Simulation summary

Calculations on CoO8Tc2 in C2/c with r²SCAN yield a formation energy of -1.4 eV/atom.